Calculated properties

compound & space group & method & remark & ΔH_mix relative to CdO (P63/mmc) and ZnO (P63/mmc) [meV/atom] \\
\hline
ZnCdO2 & No. 187 & OFR2 & doubtful: the cell and its end members may not have kept one structure & 121.1 \\
ZnCd5O6 & No. 155 & DFT-r2SCAN & doubtful: the cell and its end members may not have kept one structure & 21.49 \\
Zn5CdO6 & No. 155 & OFR2 & doubtful: the cell and its end members may not have kept one structure & 24.57 \\